Simulation summary

Mo5 Nb4 Ta1 in P4/mmm, (110) surface plane, 4.5 Å thick layer
functional: r2SCAN
work function φ: 4.44 eV

Ru in R-3m, neutral Ru vacancy (site 1 of 2), 36-atom cell
functional: SOGGA
average DOS within approximately ±0.4 eV of the Fermi level: 0.887 states/eV per atom

I2 O2 Sr2 Zn1 in I4/mmm, atomically thin sheet, 1 ML
functional: r2SCAN+D3(BJ)
cleavage energy Ecl: 0.27 J/m2

Au1 Ga1 Pd2 Sc4 in R-3m
functional: r2SCAN
cell parameter a: 4.703 Å
cell parameter along the c axis: 23.22 Å

MgBeSi2As4 in I-4, neutral Mg-on-Be antisite, 64-atom cell
functional: r2SCAN+D4
calculated largest energy gap near the Fermi level: 1.466 eV
calculated gap between the highest occupied and lowest unoccupied levels: 1.466 eV

Mg6 O7 Zn1 in I4/mmm, Ag at the Mg position (site 3 of 3), dopant: Ag, 8.33%
functional: r2SCAN
cell parameter a: 2.984 Å
cell parameter along the c axis: 30.20 Å
avg. dopant–NN distance (6 neighbors): 2.210 Å
ΔV/V (per-atom volumes): 3.051 %

Bi1 Cu1 Mn1 Se3 in P21/m, (010) surface plane, 5.9 Å thick layer
functional: r2SCAN+rVV10
remark: not the ground state
net magnetization: 0.61 Bohr magnetons per atom

Rh6 Sb1 Sn1 in Fm-3m, neutral vacancy on the Sn sublattice, vs. pure elements, 32 atoms/cell
functional: r2SCAN
E_f: 3.77 eV